ωB97X-D3(BJ) run on gas-phase oxidative addition Ru(chd)(CO)2 + PH3 → RuH(PH2)(chd)(CO)2, chd: 1,3-cyclohexadiene (remark: a species has a lower, rearranged form; the path may end in a higher isomer of the product) finished: Hirshfeld charge on Ru in the product = 0.28 e